Simulation summary

crystal, symmetry, theory, remark, result
SnSeS4, P2/m, r2SCAN+rVV10+SOC, doubtful, harmonic mean of the directional hole effective masses 0.638 m0
Ge₆STe₅, "P-3m1, No. 164", optB86b-vdW, doubtful: the gap is so narrow that the bands may be inverted, harmonic mean of the directional hole effective masses 0.028 m0
CuIn₂LiSe₂Te₂, "Fmm2, No. 42", r2SCAN, -, harmonic mean of the directional hole effective masses 0.273 m0; largest normal-mode wavenumber at the simulation cell's Brillouin-zone center 339.3 cm-1; alloy formation enthalpy from the I-42m parent compounds LiCuIn₂Te₄ and LiCuIn₂Se₄ 16.13 meV per atom
BaZn2P2, P-3m1, LDA, doubtful: the gap is so narrow that the bands may be inverted, harmonic mean of the directional hole effective masses 0.203 m0
AgOSY, "R-3m, No. 166", TASK, -, harmonic mean of the directional hole effective masses 1.448 m0
AlGaN₄Sc₂, "P4/mmm, No. 123", WC, doubtful: the gap is so narrow that the bands may be inverted, harmonic mean of the directional hole effective masses 0.253 m0
GaLaSe₂, "P2₁, No. 4", AM05, -, harmonic mean of the directional hole effective masses 0.434 m0
CsScO2, P4/nmm, r2SCAN, -, harmonic mean of the directional hole effective masses 2.619 m0
CsLi2SbBr6, R-3, r2SCAN, -, harmonic mean of the directional hole effective masses 3.060 m0
Br₃ClI₄Se₄, "P1, No. 1", HSE06+D3(BJ), -, harmonic mean of the directional hole effective masses 0.833 m0; Voigt–Reuss–Hill shear modulus 4.92 GPa; E_VRH 12.80 GPa; largest normal-mode wavenumber at the simulation cell's Brillouin-zone center 287.8 cm-1; alloy formation enthalpy from the P1 parent compounds SeICl and SeIBr 1.46 meV per atom; VRH Poisson's ratio 0.302
Br₆F₃LuY₂, "C2/m, No. 12", rVV10, doubtful, harmonic mean of the directional hole effective masses 1.693 m0
Cs₄H₄PdPt, "Cmmm, No. 65", LDA, -, harmonic mean of the directional hole effective masses 0.726 m0; alloy formation enthalpy from the I4/mmm parent compounds Cs₂PdH₂ and Cs₂PtH₂ -0.423 meV per atom; largest normal-mode wavenumber at the simulation cell's Brillouin-zone center 2048 cm-1